At the HSE06+D3(BJ) level, sulfur on the selenium site (site 2 of 4) in monoclinic Hf2ZrSnSe8 (P2/m) (1 of 16 replaced) (remark: doubtful: it includes the strain energy of another functional's geometry) shows a substitution energy E_sub of -0.47 eV.
According to r2SCAN, tungsten on the scandium site in cubic ScVFe4 (F-43m) (1 of 4 replaced) (remark: doubtful) has a substitution energy E_sub of 1.69 eV.
According to PET-OMat-S (machine-learned potential), aluminum on the zinc site in tetragonal SrLa3Zn2 (P4/mmm) (1 of 8 replaced) has a substitution energy E_sub of -0.13 eV.
At the r²SCAN+rVV10 level, Pb substituting for Y in YScCS (R3m) (1 in 13) shows a substitution energy E_sub of 4.56 eV.